Simulation summary

Compound & Symmetry & Functional & Density of states within about 0.2 eV of the Fermi energy [states/eV per atom] \\
\hline
Hf$_{3}$Zr$_{3}$Al$_{2}$N$_{2}$ & #38 & DFT-PBEsol & 0.523 \\